First-principles data

Rb2TlFeO4 [I-4] was studied in PBEsol0 (remark: not the ground state), where its calculated band-gap energy equals 2.65 eV.
Co2Pt7 [Fmmm] was studied in SOGGA (remark: doubtful: it includes the strain energy of another functional's geometry), where its ΔEf equals -0.05 eV per atom.
Within SevenNet-0 (machine-learned potential), the (001) surface of SrIr4Ga2Ge4 [I-42m] (4.5 Å film) is found to have a surface energy of 0.88 J/m².
Within OFR2, TiNi5 [F-43m] is found to have an average volume per atom of 11.3 Å³ per atom.
Within r2SCAN, Sr3Cu4Al2(110) surface [C2/m, No. 12] (12.0 Å film) is found to have a near-Fermi-level density of states (DOS, window half-width ≈ 0.2 eV) of 0.615 states/eV per atom.
Within r2SCAN, a N_C center (next to 3 Si and 1 W) in WSi5C6 [P2, No. 3] (1 in 12) is found to have an energy of substitution of -0.48 eV.
Co3Ni(100) surface [I4/mmm, No. 139] (7.0 Å film) was studied in HSE06 (remark: doubtful: it includes the strain energy of another functional's geometry), where its surface energy equals 1.88 J/m².
Within rSCAN, NaAsS2(001) surface [C2/c, No. 15] (8.2 Å film) is found to have an E_vac − E_CBM of 3.85 eV.
Within r2SCAN, Yb5Si3(10-11) surface [P6_3/mcm, No. 193] (4.8 Å film) (remark: doubtful) is found to have a surface energy of 0.95 J/m².
A W_Mg center (site 1 of 2) in Mg3V2O8 [Cmce, No. 64] (1 in 6) was studied in r2SCAN+rVV10, where its energy of substitution equals 4.55 eV.
LaRhGa(10-10) surface [P-62m, No. 189] (18.4 Å film) was studied in r2SCAN, where its average nearest-neighbor distance equals 2.754 Å, its extent of the slab's atomic coordinates along the surface normal equals 17.47 Å and its closest atom–atom distance equals 2.578 Å.
A Vac_Ir[0] center (site 1 of 2) in BaIr [P6_3/mmc, No. 194] (32-atom cell) was studied in MS0, where its near-Fermi-level density of states (DOS, window half-width ≈ 0.4 eV) equals 1.102 states/eV per atom.
A Vac_Ga[0] center (site 1 of 2) in RaGa2SiSe6 [P1, No. 1] (30-atom cell) was studied in PBEsol, where its calculated largest gap near EF equals 1.053 eV and its calculated ε(lowest unoccupied) − ε(highest occupied) equals 0.000 eV.
In2Ga3P5 [Imm2] was studied in PBEsol, where its CBM effective mass equals 0.08 m_0.
Au substituting for Hf in rock-salt HfN [Fm-3m] (1 in 27) was studied in optPBE-vdW, where its near-Fermi-level density of states (DOS, window half-width ≈ 0.4 eV) equals 0.279 states/eV per atom.
AlGa2Si3P3 [Cm, No. 8] was studied in r2SCAN+D4, where its ΔEf equals -0.36 eV per atom.
Within PET-MAD-S 1.6 (machine-learned potential), Zr3NbCu2 [P4/mmm, No. 123] is found to have an average volume per atom of 18.3 Å³ per atom.
Nb4Ru4CN3 [I4mm] was studied in r2SCAN+SOC, where its average volume per atom equals 12.0 Å³ per atom.
AgInBi(001) surface [Immm, No. 71] (5.9 Å film) was studied in HSE06, where its near-Fermi-level density of states (DOS, window half-width ≈ 0.2 eV) equals 0.626 states/eV per atom.
Be3CuS4 [P-43m, No. 215] was studied in GAM, where its near-Fermi-level density of states (DOS, window half-width ≈ 0.4 eV) equals 0.569 states/eV per atom, its Hill-averaged shear modulus GH equals 27.51 GPa, its Young's modulus (Voigt–Reuss–Hill average) equals 74.15 GPa, its ω_max(Γ) of the simulation cell equals 532.3 cm-1, its ΔE_mix vs. F-43m BeS and F-43m CuS equals 75.02 meV per atom and its Poisson's ratio (Hill) equals 0.348.
Lu3ScC3 [Cc] was studied in HSE06, where its bulk elastic modulus equals 102 GPa.
LaRhAl2(110) surface [Cmcm, No. 63] (11.8 Å film) was studied in r2SCAN+SOC, where its near-Fermi-level density of states (DOS, window half-width ≈ 0.2 eV) equals 0.701 states/eV per atom.
Within PBEsol, PdAu3In(001) surface [Cmcm, No. 63] (7.9 Å film) is found to have a surface energy of 1.30 J/m².
Within r2SCAN, an As_i[0] center in ordered AlP0.25As0.75 [Pm, No. 6] (32-atom cell) is found to have a maximum host-atom displacement of 1.277 Å.